Calculated properties

[r2SCAN+rVV10] GaEt3 adsorbed on Si(100)-(2×1), with one H on each dimer atom, coverage 0.85 × 10¹⁴ cm⁻², molecular state (remark: not checked against measurements): Ead (negative values indicate attraction to the surface) = -0.62 eV
[rev-vdW-DF2//r2SCAN+rVV10] CF4 on the clean bixbyite In2O3(111) surface, coverage 0.56 × 10¹⁴ cm⁻², molecular state (remark: not checked against measurements): Ead (negative values indicate attraction to the surface) = -0.19 eV
[r2SCAN+rVV10] hydroxylated α-Al2O3(0001) (15.3 bridging OH per nm²) with adsorbed SbH3, coverage 0.73 × 10¹⁴ cm⁻², molecular state (remark: not checked against measurements): Ead (negative values indicate attraction to the surface) = -0.41 eV
[rev-vdW-DF2] CH4 adsorbed on Rh(111) precovered with 4.0 CH per nm², 1.01 nm² cell (remark: this method missed its lab check on clean surfaces): adsorption energy, with more negative values meaning stronger binding = -0.17 eV, weakening of adsorption relative to the clean surface (positive if weaker) = -0.03 eV
[r2SCAN+rVV10] SO2Cl2 adsorbed on α-cristobalite SiO2(101) with 4.9 single silanols per nm², coverage 0.61 per nm², intact (remark: this method missed its lab check): Ead (negative values indicate attraction to the surface) = -0.48 eV
[RPBE//rev-vdW-DF2] MoO2Br2 adsorbed on the Mo(321) surface (remark: the same calculation in rev-vdW-DF2 missed its lab check; some starts fell apart, so it may be short-lived): adsorption energy, with more negative values meaning stronger binding = -4.41 eV, formation energy referenced to solid Mo and gas-phase HBr, H2O and H2 = -5.29 eV
[rev-vdW-DF2//r2SCAN+rVV10] MgCp2 adsorbed on bare β-Ga2O3(010), coverage 0.73 per nm², intact (remark: not checked against measurements; partly dissociated, with a bond stretched by over 18%; the surface is metastable, as it has a lower form): Ead (negative values indicate attraction to the surface) = -2.97 eV
[r2SCAN+rVV10] SiHMe3 adsorbed on TiN(111), with a full layer of NH in the places of the next N, coverage 1.08 × 10¹⁴ cm⁻², molecular state (remark: not checked against measurements; an idealized termination): Ead (negative values indicate attraction to the surface) = -0.45 eV